Calculated properties

Cleavage along a (111) plane doped with Te at Rh sites in Rh (space group Fm-3m) (Te areal density 4.0 nm⁻², i.e. 1 per 4 in-plane primitive cells, uncharged cell, interlayer spacing 2.19 Å at the cut) was studied in r2SCAN, where its ideal work of separation (rigid, fully separated) equals 3.415 J/m².